## α-cristobalite SiO₂(101) with a surface Cl concentration of 4.9 × 10¹⁴ atoms/cm², etch step (*O)2SiCl2 + HCl(g) + H2O(g) → (*O)SiCl3 + *OH + H2O(g) (HCl breaking the Si-O back bond, with H2O as the proton's relay; once the site has reacted with 1 HCl), computational cell spanning 1.63 nm² in the surface plane
r²SCAN+rVV10 results
remark: charges from the smooth valence density
Bader charge of the reacting Si atom at the transition state: 3.02 e
Bader charge of the reacting Cl atom at the transition state: -0.66 e

## β-Si3N4(0001) with 6.0 NH2 and 6.0 NH per nm², etch step (*N)2SiF2 + CHF3(g) → (*N)SiF3 + *N(CHF2) (CHF3 breaking the Si-N back bond; once the site has reacted with 1 HF; the site also has a dative bond to *NH2), 1.50 nm² cell
r²SCAN+rVV10 results
remark: charges from the smooth valence density
Bader charge of the reacting Si atom at the transition state: 3.21 e
Bader charge of the reacting N atom at the transition state: -2.06 e
Bader charge of the reacting C atom at the transition state: 1.45 e
Bader charge of the reacting F atom at the transition state: -0.83 e